r²SCAN+U gives TaWO5 [C2/c] a volume of 12 Å³/atom.